First-principles data

We ran r2SCAN meta-GGA on chalcopyrite-type ZnGeP2 (-1.5% biaxial strain in (001), no Poisson relaxation) and found that its mean distance to the nearest neighbour is 2.319 Å, its shortest distance from Zn to its first shell of neighbours is 2.332 Å and its longest distance from Zn to its first shell of neighbours is 2.332 Å.